First-principles data

When polar orthorhombic (Pca2_1) Hf0.5Zr0.5O2, La on 6.25% of cation sites, Ge on 3.12% of cation sites, compensating O vacancies on 1.56% of O sites (zero stress, single Zr15Hf14La2GeO63 SQS, single domain, axis 1 ∥ long axis, axis 3 ∥ P (fluorite reference)) is calculated with LDA (remark: not checked against measurements), the elastic constant C44 is 77 GPa, the elastic constant C55 is 75 GPa and the elastic constant C66 is 109 GPa.